DFT results

With PET-OMat-S (machine-learned potential), we obtain for NaAu₂Cu₂P₄ (space group P3̄m1) a minimum optical phonon frequency ω_min at the Γ point (imaginary modes negative) of 18.57 cm-1.
With PET-MAD-S 1.6 (machine-learned potential), we obtain for ordered Si₀.₅Ge₀.₅ (space group Pmma) (under uniaxial strain of -0.8% in the [001] direction) a minimum optical phonon frequency ω_min at the Γ point (imaginary modes negative) of 109.8 cm-1.
With PET-OMat-S (machine-learned potential), we obtain for InWO₃ (space group Pm3̄m) (under uniaxial strain of -0.75% in the [001] direction) a minimum optical phonon frequency ω_min at the Γ point (imaginary modes negative) of 82.24 cm-1.
With PET-OMat-S (machine-learned potential), we obtain for RuV₃O₈ (space group Pmmm) (remark: doubtful: it relaxed to a cell whose proportions differ from the given one's by over 8%) a minimum optical phonon frequency ω_min at the Γ point (imaginary modes negative) of 83.58 cm-1.